Relaxed structures from a DFT study of Bi on Ga's site in GaAlSb2 (P-4m2)

They can include metastable forms and reference structures, such as a clean host or a free molecule. Learned potentials proposed many of the starting structures, and made any amorphous part.

A periodic cell (Al12BiGa11Sb24, charge +2), relaxed in r2SCAN+rVV10:
48
Lattice="-4.3383 -8.6766 -6.1288 4.3383 -8.6766 6.1288 -8.6766 4.3383 6.1288" pbc="T T T"
Al -6.572 -6.521 -3.021
Sb -2.181 -13.02 -1.515
Sb -6.502 -8.674 -1.502
Sb -2.171 -8.682 -1.493
Sb -6.479 -4.33 -1.534
Sb -2.182 -4.341 -1.525
Ga -4.34 -8.673 0.021
Ga -4.337 -4.362 0.011
Ga -8.601 -4.344 0.053
Sb -4.322 -10.851 1.514
Sb -0.024 -10.826 1.514
Sb -8.658 -6.526 1.516
Sb -4.338 -6.513 1.527
Sb -0.022 -6.526 1.517
Sb -8.658 -2.155 1.509
Sb -4.351 -2.194 1.517
Sb 0.008 -14.994 1.658
Sb -0.003 -2.367 1.674
Al -6.514 -10.771 3.013
Al -2.176 -10.837 3.074
Al -10.766 -6.496 3.112
Al -6.5 -6.496 3.065
Al -2.178 -6.502 3.065
Al -10.768 -2.194 3.109
Al -6.509 -2.171 3.07
Al -2.244 -2.156 3.115
Sb -6.278 -13.006 4.447
Sb 1.945 -8.678 4.444
Sb -6.499 -8.661 4.597
Sb -2.189 -8.668 4.593
Sb -6.509 -4.336 4.591
Sb -2.167 -4.347 4.602
Sb -6.501 -0.006 4.604
Ga -4.345 -8.672 6.125
Ga -8.667 -8.608 6.084
Ga -8.658 -4.335 6.119
Ga -4.348 -4.339 6.104
Ga -0.014 -4.324 6.123
Ga -8.677 -0.064 6.09
Ga -4.341 -0.002 6.125
Ga -0.077 -8.693 6.176
Sb -4.334 -6.498 7.622
Sb 0.005 -6.498 7.622
Sb -4.337 -2.18 7.62
Al -6.505 -6.573 9.134
Al -2.171 -6.57 9.146
Al -6.504 -2.103 9.133
Bi -4.336 -4.345 12.232

A periodic cell (Al12BiGa11Sb24), relaxed in r2SCAN+rVV10:
48
Lattice="-4.3383 -8.6766 -6.1288 4.3383 -8.6766 6.1288 -8.6766 4.3383 6.1288" pbc="T T T"
Al -2.157 -10.886 -3.026
Al -6.602 -6.469 -3.015
Al -2.153 -6.437 -3.024
Sb -2.148 -8.657 -1.586
Sb -2.191 -13.05 -1.504
Sb -6.507 -8.669 -1.54
Sb -6.497 -4.311 -1.49
Sb -2.155 -4.297 -1.483
Ga -4.3 -8.651 -0.058
Ga -0.034 -12.983 -0.021
Bi -12.927 -4.341 0.023
Ga -8.633 -4.321 0.038
Ga -4.325 -4.344 0.013
Sb -4.33 -10.804 1.461
Sb -0.034 -10.834 1.476
Sb -8.699 -6.521 1.514
Sb -4.357 -6.516 1.507
Sb -0.035 -6.527 1.478
Sb -4.369 -2.171 1.506
Sb -8.705 -2.135 1.518
Sb -0.047 -14.906 1.718
Sb -0.05 -2.451 1.72
Al -2.189 -10.857 3.044
Al 2.126 -10.893 3.009
Al -6.491 -10.785 2.984
Al -2.189 -6.498 3.046
Al 2.122 -6.481 3.014
Al -6.527 -6.512 3.054
Al -6.531 -2.169 3.057
Al -2.263 -2.198 3.121
Sb -6.201 -13.013 4.343
Sb 2.008 -8.69 4.446
Sb -6.542 -8.679 4.592
Sb -2.207 -8.681 4.561
Sb -2.229 -4.363 4.63
Sb -6.508 -4.342 4.585
Sb -6.504 -0.005 4.596
Ga -4.361 -8.677 6.086
Ga -0.04 -8.7 6.089
Ga -8.676 -4.338 6.101
Ga -0.04 -4.326 6.122
Ga -8.665 -0.038 6.112
Ga -4.333 -0.007 6.117
Ga -4.373 -4.366 6.161
Sb -4.366 -6.548 7.644
Sb -0.004 -6.532 7.588
Sb -4.362 -2.17 7.641
Al -2.158 -6.568 9.123

A periodic cell (Al12BiGa11Sb24, charge -2), relaxed in r2SCAN+rVV10:
48
Lattice="-4.3383 -8.6766 -6.1288 4.3383 -8.6766 6.1288 -8.6766 4.3383 6.1288" pbc="T T T"
Bi -4.904 -8.155 -5.294
Al -6.468 -6.758 -3.229
Al -2.124 -10.868 -2.987
Sb -2.154 -8.628 -1.552
Sb -6.6 -4.504 -1.587
Sb -2.125 -13.057 -1.509
Sb -6.548 -8.769 -1.5
Sb -2.077 -4.285 -1.44
Ga -8.769 -4.364 -0.078
Ga -4.382 -4.345 -0.089
Ga -4.333 -8.693 -0.024
Sb 0.029 -10.703 1.439
Sb -4.303 -10.88 1.468
Sb -8.697 -6.511 1.519
Sb -4.321 -6.495 1.47
Sb 0.043 -6.404 1.512
Sb -8.66 -2.2 1.473
Sb -4.321 -2.189 1.462
Sb 0.033 -2.239 1.659
Sb 0.084 -14.075 2.115
Al -6.442 -10.993 3.048
Al -2.128 -10.987 3.012
Al -2.157 -6.562 3.028
Al -6.489 -6.5 3.001
Al -6.479 -2.168 3.014
Al -2.187 -2.264 3.085
Al -10.736 -2.073 3.093
Sb -2.203 -8.776 4.508
Sb -6.423 -8.71 4.453
Sb 2.096 -8.73 4.549
Sb -2.196 -4.43 4.612
Sb -6.503 -4.336 4.562
Sb -6.449 0.003 4.557
Sb -6.682 -13.05 4.666
Ga -0.055 -8.704 6.041
Ga -8.546 -8.525 5.981
Ga -4.332 -8.705 6.083
Ga -4.363 -4.395 6.144
Ga 0.012 -4.388 6.112
Ga -8.66 -4.185 6.115
Ga -8.576 0.098 6.136
Ga -4.342 -0.05 6.192
Sb -4.318 -6.569 7.645
Sb -0.022 -6.572 7.595
Sb -4.325 -2.233 7.676
Al -6.506 -6.549 9.153
Al -2.119 -6.445 9.193
Al -6.49 -2.21 9.204

A periodic cell (Al12BiGa11Sb24, charge -2, atomic moments summing to 1 μB), relaxed in r2SCAN+rVV10 with forces of up to 0.12 eV/Å left:
48
Lattice="-4.3383 -8.6766 -6.1288 4.3383 -8.6766 6.1288 -8.6766 4.3383 6.1288" pbc="T T T"
Bi -4.306 -7.99 -5.281
Al -6.485 -6.591 -3.138
Al -2.233 -6.563 -3.142
Al -2.207 -10.921 -3.043
Sb -2.194 -13.101 -1.563
Sb -6.498 -8.739 -1.568
Sb -2.182 -8.702 -1.569
Sb -6.601 -4.413 -1.497
Sb -2.08 -4.4 -1.517
Ga -4.328 -4.372 -0.067
Ga -4.332 -8.712 -0.02
Ga -8.752 -4.341 0.002
Sb -0.001 -10.666 1.415
Sb -4.331 -10.888 1.496
Sb -8.719 -6.529 1.523
Sb -4.341 -6.529 1.492
Sb 0.025 -6.439 1.517
Sb -8.712 -2.176 1.507
Sb -4.339 -2.202 1.468
Sb -0.001 -2.228 1.538
Sb -0.021 -13.902 2.17
Al -2.137 -10.937 3.027
Al -2.165 -6.557 3.039
Al -6.518 -6.52 3.023
Al -2.174 -2.26 3.045
Al -6.504 -2.182 3.014
Al -6.488 -10.951 3.058
Al 2.118 -10.897 3.052
Al 2.169 -6.641 3.083
Sb -6.462 -8.712 4.517
Sb -6.587 -13.067 4.632
Sb 2.292 -8.781 4.627
Sb -2.159 -8.747 4.552
Sb -2.195 -4.407 4.61
Sb -6.517 -4.343 4.56
Sb -6.477 -0.028 4.57
Ga 0.063 -8.727 6.016
Ga -8.659 -8.484 5.95
Ga -4.321 -8.691 6.103
Ga -4.366 -4.377 6.137
Ga -0.001 -4.396 6.129
Ga -8.698 -4.172 6.08
Ga -8.619 0.029 6.138
Ga -4.318 -0.026 6.125
Sb 0.007 -6.595 7.599
Sb -4.352 -6.552 7.653
Sb -4.338 -2.204 7.651
Al -2.14 -6.516 9.18

A periodic cell (Al12BiGa11Sb24, charge -4), relaxed in r2SCAN+rVV10:
48
Lattice="-4.3383 -8.6766 -6.1288 4.3383 -8.6766 6.1288 -8.6766 4.3383 6.1288" pbc="T T T"
Bi -4.353 -9.485 -4.873
Al -2.393 -10.661 -3.261
Al -6.444 -6.422 -3.078
Sb -2.139 -8.614 -1.602
Sb -2.176 -4.259 -1.604
Sb -2.078 -12.796 -1.524
Sb -6.514 -8.62 -1.536
Sb -6.508 -4.255 -1.533
Ga -4.292 -8.617 -0.059
Ga -8.751 -4.284 -0.1
Ga -4.29 -12.946 -0.03
Ga -4.306 -4.286 -0.018
Ga -8.64 -8.618 0.06
Sb -0.017 -6.822 1.387
Sb 0.009 -15.162 1.458
Sb -4.337 -10.757 1.507
Sb -4.319 -6.461 1.493
Sb -8.749 -6.406 1.521
Sb -8.656 -2.135 1.499
Sb -4.249 -2.104 1.462
Sb 0.064 -10.912 1.556
Sb 0.001 -3.724 2.054
Al -1.99 -2.05 2.923
Al -2.156 -10.761 3.045
Al -6.519 -6.455 3.014
Al -2.105 -6.368 3.014
Al -10.876 -2.079 3.014
Al -6.43 -2.143 3
Al -6.495 -10.845 3.066
Al 2.007 -6.356 3.109
Al 2.188 -10.629 3.159
Sb -6.413 0.043 4.511
Sb -6.48 -8.623 4.565
Sb -2.133 -8.565 4.566
Sb -6.466 -4.313 4.587
Sb -2.222 -4.215 4.64
Sb -6.684 -12.942 4.665
Sb 2.377 -8.464 4.679
Ga -8.655 -0.395 5.849
Ga 0.117 -8.596 6.023
Ga -8.694 -4.587 6.029
Ga -4.305 -8.626 6.114
Ga -8.632 -8.667 6.153
Ga -4.336 -4.297 6.238
Sb 0.04 -6.446 7.623
Sb -4.338 -6.493 7.709
Sb -4.418 -2.095 7.729
Al -2.111 -6.361 9.198

A periodic cell (Al12BiGa11Sb24, charge -3, atomic moments summing to 0.5 μB), relaxed in r2SCAN+rVV10:
48
Lattice="-4.3383 -8.6766 -6.1288 4.3383 -8.6766 6.1288 -8.6766 4.3383 6.1288" pbc="T T T"
Bi -4.42 -9.392 -4.955
Al -6.471 -6.41 -3.063
Sb -2.172 -8.641 -1.625
Sb -2.155 -4.267 -1.559
Sb -2.082 -12.857 -1.536
Sb -6.505 -8.615 -1.538
Sb -6.494 -4.243 -1.534
Ga -8.73 -4.28 -0.112
Ga -4.307 -12.955 -0.046
Ga -8.645 -8.645 0.03
Ga -4.301 -8.624 -0.047
Ga -4.306 -4.296 -0.008
Sb 0.004 -6.761 1.418
Sb 0.014 -15.108 1.525
Sb 0.06 -10.906 1.534
Sb -4.324 -10.772 1.493
Sb -4.318 -6.469 1.5
Sb -8.707 -6.424 1.476
Sb -8.662 -2.144 1.5
Sb -4.286 -2.105 1.459
Sb -0.013 -3.637 2.137
Al -10.993 -6.384 2.846
Al -2.05 -2.032 2.92
Al -6.475 -10.841 3.05
Al -2.148 -10.763 3.035
Al -6.513 -6.455 3.022
Al -2.116 -6.378 3.035
Al -10.85 -2.075 3.043
Al -6.45 -2.139 3.008
Al 2.183 -10.682 3.148
Al 2.087 -6.421 3.106
Sb -6.404 0.063 4.494
Sb -6.648 -12.931 4.649
Sb -6.474 -8.63 4.558
Sb -2.151 -8.577 4.566
Sb -6.481 -4.306 4.588
Sb -2.25 -4.216 4.641
Sb 2.344 -8.538 4.704
Ga -8.605 -0.277 5.906
Ga 0.073 -8.605 6.035
Ga -8.705 -4.545 6.032
Ga -8.628 -8.681 6.127
Ga -4.315 -8.633 6.121
Ga -4.358 -4.323 6.233
Sb 0.038 -6.45 7.615
Sb -4.34 -6.504 7.712
Sb -4.385 -2.113 7.702
Al -2.106 -6.347 9.183

A periodic cell (Al12BiGa11Sb24, charge -1, atomic moments summing to 0.5 μB), relaxed in r2SCAN+rVV10 with forces of up to 0.17 eV/Å left:
48
Lattice="-4.3383 -8.6766 -6.1288 4.3383 -8.6766 6.1288 -8.6766 4.3383 6.1288" pbc="T T T"
Bi -4.688 -8.232 -5.565
Al -6.511 -6.622 -3.138
Sb -6.497 -8.747 -1.552
Sb -2.16 -13.069 -1.519
Sb -2.142 -8.667 -1.532
Sb -6.602 -4.432 -1.529
Sb -2.092 -4.3 -1.45
Ga -4.37 -4.356 -0.061
Ga -8.645 -8.692 0.015
Ga -4.324 -8.698 -0.017
Ga -8.742 -4.333 -0.002
Sb 0.009 -10.738 1.448
Sb -4.325 -10.879 1.488
Sb -8.681 -6.513 1.524
Sb -4.332 -6.512 1.484
Sb 0.014 -6.423 1.505
Sb -8.671 -2.168 1.51
Sb -4.329 -2.19 1.469
Sb 0.042 -2.263 1.636
Sb 0.054 -14.2 2.106
Al -2.147 -10.952 3.027
Al -2.168 -6.556 3.035
Al -6.49 -6.507 3.031
Al -6.481 -2.175 3.032
Al -6.472 -10.93 3.057
Al -10.796 -6.543 3.132
Al -2.186 -2.259 3.064
Al -10.746 -2.116 3.136
Sb -2.209 -8.755 4.531
Sb -6.461 -8.701 4.519
Sb 2.059 -8.736 4.479
Sb -6.586 -13.049 4.63
Sb -2.193 -4.413 4.605
Sb -6.499 -4.337 4.576
Sb -6.452 -0.01 4.575
Ga -0.048 -8.709 6.047
Ga -8.619 -8.548 6.007
Ga -4.339 -8.687 6.103
Ga -4.351 -4.36 6.137
Ga -0.005 -4.375 6.117
Ga -8.652 -4.215 6.128
Ga -8.593 0.068 6.125
Sb -0.008 -6.568 7.594
Sb -4.319 -6.536 7.637
Sb -4.321 -2.193 7.654
Al -6.513 -6.578 9.133
Al -2.134 -6.497 9.189
Al -6.508 -2.194 9.165

A periodic cell (Al12BiGa11Sb24, charge +1, atomic moments summing to 0.4 μB), relaxed in r2SCAN+rVV10:
48
Lattice="-4.3383 -8.6766 -6.1288 4.3383 -8.6766 6.1288 -8.6766 4.3383 6.1288" pbc="T T T"
Al -6.572 -6.497 -3.015
Sb -2.182 -13.035 -1.508
Sb -6.495 -8.674 -1.517
Sb -2.155 -8.671 -1.525
Sb -6.478 -4.322 -1.51
Sb -2.157 -4.319 -1.502
Ga -8.668 -8.68 -0.005
Ga -4.317 -8.664 -0.007
Ga -4.321 -4.352 0.014
Bi -12.99 -4.342 -0.007
Ga -8.606 -4.332 0.049
Sb -4.32 -10.831 1.495
Sb -0.024 -10.832 1.5
Sb -8.668 -6.522 1.519
Sb -4.34 -6.513 1.522
Sb -0.02 -6.527 1.504
Sb -4.35 -2.184 1.517
Sb -8.672 -2.145 1.517
Sb -0.005 -14.952 1.689
Sb -0.009 -2.407 1.694
Al -6.497 -10.781 3.005
Al -2.176 -10.846 3.066
Al -10.788 -6.518 3.114
Al -6.505 -6.501 3.065
Al -2.176 -6.503 3.062
Al -10.786 -2.152 3.114
Al -6.51 -2.17 3.067
Al -2.237 -2.177 3.118
Sb -6.242 -13.009 4.413
Sb 1.95 -8.684 4.435
Sb -6.521 -8.668 4.598
Sb -2.202 -8.675 4.585
Sb -2.19 -4.355 4.617
Sb -6.504 -4.337 4.594
Sb -6.493 -0.005 4.603
Ga -4.357 -8.672 6.112
Ga -0.067 -8.697 6.142
Ga -8.688 -8.626 6.1
Ga -8.659 -4.337 6.119
Ga -4.352 -4.349 6.131
Ga -0.02 -4.327 6.126
Ga -8.662 -0.055 6.103
Sb -4.343 -6.518 7.637
Sb 0.009 -6.514 7.614
Sb -4.342 -2.174 7.632
Al -6.523 -6.565 9.137
Al -2.158 -6.565 9.141
Al -6.52 -2.121 9.141

A periodic cell (Al12BiGa11Sb24, charge -1, atomic moments summing to 0.4 μB), relaxed in r2SCAN+rVV10:
48
Lattice="-4.3383 -8.6766 -6.1288 4.3383 -8.6766 6.1288 -8.6766 4.3383 6.1288" pbc="T T T"
Bi -4.214 -8.667 -5.952
Al -2.151 -10.888 -3.019
Al -6.567 -6.458 -3.003
Al -2.14 -6.44 -2.995
Sb -2.132 -8.665 -1.577
Sb -2.186 -13.066 -1.511
Sb -6.47 -8.669 -1.537
Sb -6.501 -4.302 -1.481
Sb -2.139 -4.287 -1.469
Ga -8.648 -8.673 -0.016
Ga -4.263 -8.66 -0.021
Ga -8.661 -4.316 0.028
Ga -4.319 -4.329 0.019
Sb -4.325 -10.825 1.479
Sb -0.024 -10.838 1.474
Sb -8.705 -6.503 1.514
Sb -4.352 -6.505 1.516
Sb -0.026 -6.525 1.493
Sb -8.714 -2.154 1.534
Sb -4.353 -2.157 1.514
Sb -0.037 -2.503 1.75
Sb -0.012 -14.846 1.753
Al -2.168 -10.855 3.044
Al 2.124 -10.9 3.006
Al -6.49 -10.798 2.987
Al 2.127 -6.5 3.022
Al -6.527 -6.504 3.056
Al -2.178 -6.498 3.053
Al -6.521 -2.17 3.052
Al -2.247 -2.207 3.13
Sb -6.253 -13.011 4.361
Sb 2.031 -8.711 4.418
Sb -6.522 -8.68 4.584
Sb -2.172 -8.682 4.556
Sb -2.228 -4.367 4.65
Sb -6.503 -4.336 4.586
Sb -6.485 0.007 4.573
Ga -4.33 -8.696 6.093
Ga 0.008 -8.69 6.077
Ga -8.699 -8.638 6.092
Ga -8.663 -4.336 6.125
Ga -0.027 -4.342 6.132
Ga -8.634 -0.048 6.111
Ga -4.375 -4.362 6.176
Sb -4.37 -6.551 7.638
Sb 0.022 -6.533 7.607
Sb -4.361 -2.163 7.641
Al -2.15 -6.547 9.109

A periodic cell (Al24BiGa23Sb48, charge +2), relaxed in r2SCAN+rVV10:
96
Lattice="8.6766 0 -12.2576 4.3383 13.0149 -6.1288 8.6766 4.3383 12.2576" pbc="T T T"
Sb 10.853 8.658 -13.766
Sb 10.851 13.013 -13.758
Sb 15.179 13.011 -13.76
Bi 8.678 0.008 -12.259
Ga 13.02 8.678 -12.244
Ga 13.015 13.011 -12.233
Sb 17.334 15.181 -10.751
Sb 8.682 6.534 -10.721
Sb 13.02 6.508 -10.733
Sb 8.697 10.845 -10.745
Sb 13.018 10.842 -10.727
Sb 8.681 2.398 -10.591
Al 10.859 6.511 -9.193
Al 10.853 10.839 -9.19
Al 15.189 10.839 -9.193
Al 15.183 15.173 -9.187
Al 10.919 2.172 -9.138
Sb 6.738 13.014 -7.792
Sb 10.851 8.675 -7.652
Sb 15.187 8.675 -7.655
Sb 10.884 13.014 -7.664
Sb 15.186 13.006 -7.657
Sb 6.515 4.353 -7.637
Sb 10.851 4.359 -7.633
Sb 6.527 8.664 -7.648
Ga 8.683 4.332 -6.114
Ga 13.036 4.34 -6.133
Ga 8.695 8.661 -6.127
Ga 13.024 8.688 -6.138
Ga 8.776 13.014 -6.075
Ga 13.034 13.014 -6.12
Ga 17.339 12.998 -6.13
Sb 4.362 2.165 -4.615
Sb 8.679 2.167 -4.599
Sb 4.344 6.48 -4.593
Sb 8.682 6.503 -4.602
Sb 12.998 6.513 -4.623
Sb 8.693 10.828 -4.607
Sb 13.019 10.845 -4.609
Sb 17.35 10.84 -4.607
Sb 13.018 15.18 -4.605
Sb 17.341 15.164 -4.609
Sb 4.342 10.623 -4.465
Al 6.516 2.175 -3.058
Al 6.519 6.504 -3.062
Al 10.847 6.513 -3.06
Al 15.183 6.574 -3.119
Al 10.861 10.843 -3.061
Al 19.515 10.85 -3.075
Al 15.183 10.854 -3.072
Al 10.86 15.178 -3.059
Al 15.177 15.181 -3.059
Al 6.579 10.836 -3.011
Al 19.455 15.18 -3.015
Sb 14.96 4.336 -1.667
Sb 6.512 4.34 -1.523
Sb 10.811 4.335 -1.536
Sb 2.189 4.351 -1.522
Sb 6.513 8.655 -1.503
Sb 10.84 8.678 -1.523
Sb 15.164 8.688 -1.524
Sb 10.847 13.01 -1.526
Sb 15.182 13.013 -1.526
Ga 17.352 8.767 -0.06
Ga 8.664 4.335 0.016
Ga 12.922 4.335 0.05
Ga 4.356 4.352 0
Ga 8.685 8.67 0.014
Ga 12.998 8.686 -0.002
Ga 8.689 13.002 0
Ga 13.015 13.002 -0.01
Ga 17.347 13.018 -0.011
Sb 4.354 2.185 1.522
Sb 8.674 6.502 1.528
Sb 13 6.521 1.522
Sb 8.675 10.841 1.521
Sb 13.01 10.845 1.521
Sb 13.014 15.182 1.497
Al 10.843 15.112 3.011
Al 15.184 15.116 3.012
Al 6.51 6.509 3.066
Al 10.835 6.504 3.07
Al 15.116 6.508 3.114
Al 10.842 10.831 3.056
Al 15.176 10.841 3.055
Sb 6.514 4.336 4.596
Sb 10.848 4.335 4.601
Sb 10.845 8.672 4.603
Sb 10.826 12.996 4.605
Ga 8.679 4.337 6.109
Ga 13.002 4.336 6.127
Ga 8.678 8.685 6.118
Ga 13.008 8.67 6.121
Ga 13.011 12.927 6.073
Sb 8.679 6.504 7.628
Al 10.849 6.573 9.141

A periodic cell (Al24BiGa23Sb48), relaxed in r2SCAN+rVV10:
96
Lattice="8.6766 0 -12.2576 4.3383 13.0149 -6.1288 8.6766 4.3383 12.2576" pbc="T T T"
Sb 10.836 8.653 -13.759
Sb 10.847 13.019 -13.779
Sb 15.17 13.01 -13.799
Ga 8.68 8.677 -12.261
Ga 13.02 8.675 -12.254
Ga 13.016 13.016 -12.256
Ga 8.682 13.015 -12.248
Sb 8.7 10.835 -10.763
Sb 17.339 15.16 -10.762
Sb 13.017 6.509 -10.727
Sb 8.677 6.552 -10.717
Sb 13.024 10.846 -10.736
Sb 8.684 2.443 -10.551
Al 6.508 6.515 -9.192
Al 10.851 6.512 -9.185
Al 6.54 10.812 -9.24
Al 10.851 10.861 -9.201
Al 15.195 10.852 -9.197
Al 10.893 2.207 -9.142
Sb 6.795 13.022 -7.838
Sb 10.841 8.695 -7.667
Sb 15.186 8.686 -7.656
Sb 15.215 13.02 -7.653
Sb 6.503 4.366 -7.635
Sb 10.887 4.366 -7.612
Sb 6.517 8.683 -7.65
Sb 10.914 13.019 -7.645
Ga 13.006 8.702 -6.153
Ga 4.347 4.338 -6.136
Ga 8.688 4.341 -6.129
Ga 13.043 4.359 -6.09
Ga 4.35 8.594 -6.143
Ga 8.687 8.675 -6.129
Bi 4.354 13.015 -6.123
Ga 8.77 13.023 -6.112
Ga 13.066 13.022 -6.119
Ga 17.372 13.012 -6.129
Sb 4.367 2.185 -4.634
Sb 8.682 2.173 -4.608
Sb 4.339 6.468 -4.596
Sb 8.677 6.509 -4.602
Sb 13.008 6.555 -4.617
Sb 8.681 10.845 -4.607
Sb 17.353 10.846 -4.606
Sb 13.022 10.851 -4.606
Sb 13.019 15.19 -4.598
Sb 17.353 15.181 -4.606
Sb 4.338 10.566 -4.418
Al 2.203 2.216 -3.113
Al 6.514 2.17 -3.063
Al 10.851 2.173 -3.065
Al 6.51 6.514 -3.059
Al 10.847 6.518 -3.061
Al 15.169 6.557 -3.099
Al 10.851 10.848 -3.066
Al 15.185 10.851 -3.062
Al 15.186 15.188 -3.06
Al 6.549 10.807 -3.019
Al 19.482 15.16 -3.015
Sb 14.922 4.341 -1.698
Sb 2.164 4.345 -1.523
Sb 6.49 4.341 -1.527
Sb 10.792 4.344 -1.523
Sb 6.543 8.654 -1.479
Sb 10.845 8.682 -1.517
Sb 15.187 8.688 -1.514
Sb 10.845 13.017 -1.528
Sb 15.185 13.019 -1.524
Ga 4.332 4.348 -0.002
Ga 8.641 4.338 0.007
Ga 12.933 4.339 0.014
Ga 8.699 8.656 0.038
Ga 13.014 8.681 0.002
Ga 17.354 8.765 -0.007
Ga 8.66 13.002 -0.028
Ga 13.016 13.014 -0.005
Sb 4.345 2.182 1.524
Sb 8.686 6.49 1.549
Sb 13.012 6.511 1.524
Sb 8.684 10.849 1.519
Sb 13.017 10.849 1.524
Sb 13.019 15.184 1.52
Al 10.824 15.146 3.02
Al 6.511 2.177 3.069
Al 6.509 6.51 3.074
Al 10.853 6.502 3.079
Al 15.147 6.536 3.108
Al 10.848 10.848 3.063
Sb 6.513 4.343 4.616
Sb 10.858 4.336 4.616
Sb 10.851 8.679 4.603
Sb 10.861 13.014 4.607
Ga 8.686 4.34 6.128
Ga 8.682 8.681 6.122
Sb 8.682 6.512 7.649
Al 10.845 10.849 9.19

A periodic cell (Al24BiGa23Sb48, charge +1, atomic moments summing to 0.4 μB), relaxed in r2SCAN+rVV10:
96
Lattice="8.6766 0 -12.2576 4.3383 13.0149 -6.1288 8.6766 4.3383 12.2576" pbc="T T T"
Sb 10.843 8.653 -13.764
Sb 10.848 13.016 -13.77
Sb 15.174 13.01 -13.78
Ga 13.019 8.673 -12.249
Ga 13.015 13.012 -12.245
Sb 8.699 10.839 -10.753
Sb 17.332 15.169 -10.759
Sb 8.678 6.543 -10.722
Sb 13.018 6.505 -10.73
Sb 13.023 10.842 -10.733
Sb 8.675 2.417 -10.569
Al 10.852 6.512 -9.19
Al 15.192 10.846 -9.194
Al 10.853 10.851 -9.196
Al 15.184 15.18 -9.19
Al 10.903 2.188 -9.144
Sb 6.765 13.017 -7.823
Sb 10.845 8.687 -7.66
Sb 15.189 8.68 -7.655
Sb 10.894 13.016 -7.652
Sb 15.203 13.012 -7.654
Sb 6.507 4.358 -7.635
Sb 10.865 4.361 -7.626
Sb 6.518 8.668 -7.65
Ga 8.683 4.339 -6.12
Ga 13.033 4.349 -6.113
Ga 8.688 8.671 -6.13
Ga 13.015 8.694 -6.149
Ga 8.766 13.019 -6.093
Ga 13.049 13.019 -6.124
Ga 17.359 13.005 -6.129
Sb 4.365 2.172 -4.627
Sb 8.679 2.169 -4.606
Sb 4.341 6.471 -4.596
Sb 8.675 6.511 -4.602
Sb 12.999 6.534 -4.621
Sb 8.692 10.836 -4.605
Sb 13.017 10.848 -4.613
Sb 17.35 10.842 -4.607
Sb 13.016 15.185 -4.604
Sb 17.339 15.17 -4.604
Sb 4.335 10.597 -4.442
Al 6.515 2.171 -3.06
Al 6.511 6.507 -3.058
Al 10.844 6.514 -3.061
Al 15.173 6.565 -3.112
Al 10.859 10.843 -3.06
Al 19.518 10.848 -3.073
Al 15.18 10.851 -3.071
Al 10.857 15.185 -3.055
Al 15.175 15.181 -3.057
Al 6.563 10.823 -3.018
Al 19.464 15.168 -3.016
Sb 14.936 4.335 -1.69
Sb 2.17 4.35 -1.522
Sb 6.498 4.337 -1.523
Sb 10.801 4.339 -1.528
Sb 6.526 8.656 -1.493
Sb 10.842 8.676 -1.518
Sb 15.174 8.688 -1.523
Sb 10.846 13.012 -1.527
Sb 15.185 13.012 -1.525
Bi 0.008 0.006 0.002
Ga 4.339 4.348 -0.001
Ga 8.651 4.337 0.009
Ga 12.927 4.332 0.032
Ga 8.689 8.663 0.024
Ga 13.007 8.683 0
Ga 17.346 8.761 -0.031
Ga 8.675 13.001 -0.015
Ga 13.015 13.008 -0.01
Ga 17.352 13.017 -0.007
Ga 17.349 17.35 0.001
Sb 4.354 2.183 1.526
Sb 8.678 6.495 1.536
Sb 13 6.513 1.52
Sb 8.677 10.844 1.518
Sb 13.013 10.849 1.521
Sb 13.016 15.181 1.51
Al 10.83 15.124 3.012
Al 15.2 15.128 3.014
Al 6.509 6.509 3.07
Al 10.841 6.504 3.074
Al 15.124 6.522 3.11
Al 10.844 10.838 3.056
Al 15.179 10.844 3.058
Sb 6.511 4.342 4.608
Sb 10.853 4.336 4.606
Sb 10.848 8.677 4.602
Sb 10.845 13.001 4.603
Ga 8.683 4.335 6.117
Ga 8.68 8.681 6.12
Ga 13.015 8.671 6.121
Ga 13.017 12.93 6.097
Sb 8.679 6.506 7.636
Al 10.863 6.567 9.14

A periodic cell (Al12BiGa11Sb24), relaxed in r2SCAN+rVV10:
48
Lattice="-4.3383 -8.6766 -6.1288 4.3383 -8.6766 6.1288 -8.6766 4.3383 6.1288" pbc="T T T"
Al -2.176 -10.936 -2.999
Al -6.62 -6.514 -3.033
Al -2.183 -6.411 -3.005
Sb -2.2 -8.675 -1.568
Sb -6.404 -4.316 -1.563
Sb -2.189 -13.088 -1.499
Sb -6.533 -8.679 -1.509
Sb -2.146 -4.268 -1.495
Ga -8.558 -4.31 -0.082
Ga -4.337 -8.668 -0.014
Ga -0.031 -8.668 -0.025
Ga -4.295 -4.345 0.027
Bi -11.78 -4.348 0.861
Sb -4.348 -10.835 1.488
Sb -0.004 -10.806 1.512
Sb -8.728 -6.492 1.479
Sb -4.365 -6.516 1.52
Sb -0.012 -6.541 1.532
Sb -8.733 -2.153 1.487
Sb -4.385 -2.146 1.484
Sb -0.067 -14.919 1.671
Sb -0.078 -2.454 1.702
Al -6.552 -10.756 2.97
Al -2.181 -10.82 3.035
Al -6.554 -6.486 3.036
Al -6.549 -2.163 3.023
Al 2.131 -10.735 3.123
Al 2.133 -6.63 3.133
Al -2.196 -6.514 3.057
Al -2.296 -2.182 3.117
Sb -6.283 -12.995 4.332
Sb -6.523 -8.654 4.575
Sb -2.15 -8.676 4.592
Sb -2.222 -4.362 4.621
Sb -6.54 -4.322 4.57
Sb -6.529 0 4.572
Sb 2.436 -8.688 4.757
Ga 0.118 -8.701 6
Ga -4.339 -8.666 6.096
Ga -8.69 -8.594 6.092
Ga -4.386 -4.352 6.136
Ga -0.036 -4.351 6.134
Ga -8.669 -0.085 6.108
Ga -4.381 -0.007 6.122
Sb -0.032 -6.565 7.59
Sb -4.421 -6.524 7.636
Sb -4.418 -2.169 7.636
Al -2.211 -6.571 9.094
